[DFT (r2SCAN)] KGdMo2O8 [P-1], (01-1) surface, ending in O over 2 O: surface energy = 0.42 J/m2
[DFT (r2SCAN)] ThCr2Si2-type SrCo2Si2 [I4/mmm], (101) facet, top layer Si, then Co: outer atoms move out from slab middle (Si) = 0.01 Å
[r2SCAN with HSE06 band edges] ordered Mg0.25Cd0.5Zn0.25O [Imma], O-site vacancy (VO), Wyckoff position 8i (0.23, 0.25, 0.49) (remark: further charges may be stable): zero phonon line (hole capture at charge +1) = 1.73 eV, relaxation energy (hole capture at charge +1) = 0.65 eV, mean phonon energy (hole capture at charge +1) = 43 meV, lower bound on the Huang Rhys factor (hole capture at charge +1) = 14.9, classical barrier to nonradiative capture (hole capture at charge +1) = 0.46 eV, emission peak if radiative (hole capture at charge +1) = 1.08 eV
[DFT (r2SCAN)] Ta5B2P [I4/mcm], (101) facet, top layer B, then Ta: work function = 4.27 eV
[r2SCAN+rVV10 with HSE06 band edges] praseodymium oxybromide (PrOBr) [P4/nmm], O self-interstitial (O_i) (remark: further charges may be stable): zero phonon line (hole capture at charge -1) = 2.86 eV, relaxation energy (hole capture at charge -1) = 1.80 eV, mean phonon energy (hole capture at charge -1) = 16 meV, lower bound on the Huang Rhys factor (hole capture at charge -1) = 113.9, classical barrier to nonradiative capture (hole capture at charge -1) = 0.16 eV, emission peak if radiative (hole capture at charge -1) = 1.06 eV
[hybrid DFT (HSE06)] LaZnSbO [P4/nmm], Sb on the O site (SbO) (remark: further charges may be stable): transition level above valence band (+1/-1) = 0.41 eV, transition level below conduction band (+1/-1) = 0.17 eV
[hybrid DFT (HSE06)] double perovskite Ba2YBiO6, (100) facet, top layer Ba2O2, then YBiO4, from the bulk band edges: ionization potential = 5.37 eV
[DFT (r2SCAN)] CaAuSn [Imm2], (101) surface, ending in half a plane of Ca over 2 Au: work function = 3.07 eV
[DFT (r2SCAN)] Ti3Te [I-4], (101) facet, top layer Te, then Ti and Ti: work function = 3.71 eV
[r2SCAN with HSE06 band edges] La3AgO6 [P2/m], Ag self-interstitial (Ag_i) (remark: further charges may be stable): unpaired electrons (charge +3) = 0.00, unpaired electrons (charge +2) = 1, unpaired electrons (charge +1) = 0.00, unpaired electrons (charge 0) = 1, unpaired electrons (charge -1) = 0.00
[DFT (r2SCAN)] chalcopyrite zinc tin nitride [I-42d], excess electron self-trapped as a small polaron (remark: no self-trapped carrier was found): trapping energy = 0.00 eV
[DFT (r2SCAN)] calcite-type scandium borate, neutral B-site vacancy (VB), B-rich chemical potentials: formation energy = 10.08 eV
[DD-RSH-CAM] Zr3O3N2 [Cmcm], N self-interstitial (N_i) (remark: further charges may be stable): transition level above valence band (+3/+1) = 1.76 eV, transition level below conduction band (+3/+1) = 3.06 eV, transition level above valence band (+1/0) = 2.12 eV, transition level below conduction band (+1/0) = 2.69 eV, transition level above valence band (0/-1) = 2.52 eV, transition level below conduction band (0/-1) = 2.29 eV
[hybrid DFT (HSE06)] BaGa2Si2O8 [C2/c], O self-interstitial (O_i): transition level above valence band (+2/+1) = 0.28 eV, transition level below conduction band (+2/+1) = 5.72 eV, transition level above valence band (+1/0) = 1.46 eV, transition level below conduction band (+1/0) = 4.54 eV, transition level above valence band (0/-1) = 3.30 eV, transition level below conduction band (0/-1) = 2.70 eV
[hybrid DFT (HSE06)] 2H-molybdenum disulfide [P6_3/mmc], N-Ta pair (NS–TaMo): net spin moment (charge 0) = 0 μB, net spin moment (charge -1) = 1 μB, net spin moment (charge -2) = 0 μB
[r2SCAN+rVV10 with HSE06 band edges] BaAgAs [P6_3/mmc], Sr dopant on an Ag site (SrAg), in the growth regime where the defect forms most readily: formation energy with Fermi level in mid gap = 1.54 eV
[r2SCAN with HSE06 band edges] wurtsalt ZnZrN2, Tm dopant on a Zn site (TmZn) (remark: further charges may be stable): unpaired electrons outside 4f shells (charge +1) = 0.00, unpaired electrons outside 4f shells (charge 0) = 1
[r2SCAN+rVV10 with HSE06 band edges] Rb2Pt3S4 [Fmmm], Cl dopant on a S site (ClS): unpaired electrons (charge +1) = 0.00, unpaired electrons (charge 0) = 1, unpaired electrons (charge -1) = 0.00
[DFT (r2SCAN)] orthorhombic Y2TiO5 [Pnma], (001) facet, top layer YO, then O: filled surface states above valence top = 0.24 eV, empty surface states below conduction bottom = 0.46 eV, tensile surface stress averaged over directions = 2.4 N/m
[DFT (r2SCAN)] MnFeCuGe2 [Pmma], (001) facet, top layer half a plane of Cu, then Fe: outer atoms move out from slab middle (Cu) = -0.64 Å
[r2SCAN with HSE06 band edges] HfOS [P213], interstitial O: unpaired electrons (charge +2) = 0.00, unpaired electrons (charge +1) = 1, unpaired electrons (charge 0) = 0.00, unpaired electrons (charge -2) = 0.00
[DFT (r2SCAN)] InAl2N3 [Cmc21], neutral In vacancy, In-rich: formation energy = 6.11 eV
[DFT (r2SCAN)] La5Ru2 [C2/c], (100) facet, top layer La, then Ru: outer atoms move out from slab middle (La) = -0.16 Å
[r2SCAN+rVV10 with HSE06 band edges] ordered CdTe0.875Se0.125 [F-43m], F dopant on a Se site (FSe), in the growth regime where the defect forms most readily: formation energy with Fermi level at valence band top (charge +1) = 0.55 eV, formation energy with Fermi level at valence band top (charge -1) = 2.80 eV